Calculated properties

ZrSnSe4, freestanding sheet, isotropic in-plane strain of +1.5% by r²SCAN -> elastic strain energy 4.371 meV per atom, mean normal membrane stress (tension positive) 1.096 N/m
hexagonal GaP, +1.6% biaxial strain parallel to (10-10), zero out-of-plane strain by SevenNet-0 (machine-learned potential) -> elastic strain energy 5.474 meV per atom, average of the two in-plane principal stresses (tension taken as positive) 2.554 GPa
Pb2ZrGeO6 (Amm2), -3.6% biaxial strain in the (100) plane, other dimensions held by PBE -> elastic strain energy 19.79 meV per atom, average of the two in-plane principal stresses (tension taken as positive) -7.000 GPa
fluorite-type CoSi2, sheared by +4.5% between the [001] and [110] axes by PET-MAD-S 1.6 (machine-learned potential) -> elastic strain energy 6.842 meV per atom, shear stress τ 3.969 GPa
Ti2AlN (P63/mmc), -2.4% biaxial strain in the (0001) plane, other dimensions held by SevenNet-0 (machine-learned potential) -> elastic strain energy 16.05 meV per atom, average of the two in-plane principal stresses (tension taken as positive) -8.614 GPa
AgCuSe (P4/nmm), +1.5% strain applied along the [110] axis by PET-OMAD-S (machine-learned potential) -> elastic strain energy 0.307 meV per atom, applied uniaxial stress (σ > 0 for tension) 0.371 GPa
Rb2ClBr (P4/mmm), +1.5% (001) biaxial strain by PBEsol -> elastic strain energy 2.037 meV per atom, average of the two in-plane principal stresses (tension taken as positive) 0.687 GPa
ZnMn2Se4 (Fd-3m), +1.5% strain along the [001] axis, no transverse cell relaxation by SevenNet-l3i5 (machine-learned potential) -> elastic strain energy 1.178 meV per atom, applied uniaxial stress (σ > 0 for tension) 1.140 GPa
ZnHfO3 (R3c), sheared by +3% between the [11-20] and [0001] axes by PBEsol -> elastic strain energy 2.571 meV per atom, shear stress τ 2.403 GPa
CuInW2O8 (P2), -1% strain applied along the [001] axis by PBEsol -> elastic strain energy 0.756 meV per atom
AuCu5Sn4Bi2 (Cm), -1.5% (001) biaxial strain by r²SCAN (remark: doubtful) -> elastic strain energy 4.803 meV per atom
Pb2SbNbO6 (Amm2), -1.2% (001) biaxial strain by PBEsol (remark: doubtful) -> elastic strain energy 0.561 meV per atom
ZrMoC2 (P4/mmm), +0.75% biaxial strain in the (001) plane by PET-OMAD-S (machine-learned potential) -> elastic strain energy 2.353 meV per atom, average of the two in-plane principal stresses (tension taken as positive) 4.377 GPa
TaMo3S7Te (Cm), -1.5% biaxial strain in the (100) plane by r2SCAN+D3(BJ) -> elastic strain energy 7.316 meV per atom, average of the two in-plane principal stresses (tension taken as positive) -3.970 GPa
wurtzite GaN (P63mc), +2.4% biaxial strain parallel to (11-20), zero out-of-plane strain by PET-MAD-S 1.6+D3(BJ) (machine-learned potential) -> elastic strain energy 18.06 meV per atom, average of the two in-plane principal stresses (tension taken as positive) 10.16 GPa
YLuTa2O8 (P2), +1% (001) biaxial strain by MACE-MPA-0 (machine-learned potential) -> elastic strain energy 1.269 meV per atom, average of the two in-plane principal stresses (tension taken as positive) 1.619 GPa
Hf2PtNiSn2 (R3m), +1.5% biaxial strain parallel to (0001), zero out-of-plane strain by MACE-MPA-0 (machine-learned potential) -> elastic strain energy 8.753 meV per atom, average of the two in-plane principal stresses (tension taken as positive) 4.433 GPa
Ga5AlP3As3 (Pm), +3.6% (010) biaxial strain by PBE -> elastic strain energy 25.36 meV per atom, average of the two in-plane principal stresses (tension taken as positive) 4.978 GPa
La2SSe2 (P-6m2), -0.5% (10-10) biaxial strain by r²SCAN -> elastic strain energy 0.365 meV per atom, average of the two in-plane principal stresses (tension taken as positive) -0.317 GPa
Y2Sc2AlInN6 (P2/m), -4.5% (001) biaxial strain by r²SCAN -> elastic strain energy 77.24 meV per atom, average of the two in-plane principal stresses (tension taken as positive) -23.62 GPa
CoAgNi (P3m1), -2.25% strain applied along the [0001] axis by EAM (force field) -> elastic strain energy 3.697 meV per atom, applied uniaxial stress (σ > 0 for tension) -3.933 GPa
LaP5 (P21/m), +1.5% (001) biaxial strain by MACE-MPA-0+D3(BJ) (machine-learned potential) (remark: doubtful: it relaxed to a cell whose proportions differ from the given one's by over 8%) -> elastic strain energy 3.432 meV per atom, average of the two in-plane principal stresses (tension taken as positive) 1.865 GPa
Sc2InGaSe6 (R3), +3% (0001) biaxial strain by r²SCAN -> elastic strain energy 15.54 meV per atom, average of the two in-plane principal stresses (tension taken as positive) 3.384 GPa
LaYAl2O6 (I-42m), +3% biaxial strain in the (001) plane by PBE -> elastic strain energy 16.57 meV per atom, average of the two in-plane principal stresses (tension taken as positive) 7.994 GPa